First-principles data

Ge2SbInS5 [P3m1], two-dimensional (2D) nanosheet, 1 layer | DFT (LDA) | calculated direct band gap 0.933 eV
GaSBr [Pmmn] | HSE06@PBE | calculated largest energy gap near the Fermi level 2.154 eV | calculated E_LUMO − E_HOMO 2.154 eV